Computed values

We ran r²SCAN on a Tl_{Ga} center (site 2 of 5) in Ga5In4Zn (#1) (1 of 15 replaced) (remark: doubtful) and found that its substitution energy E_sub is 0.17 eV.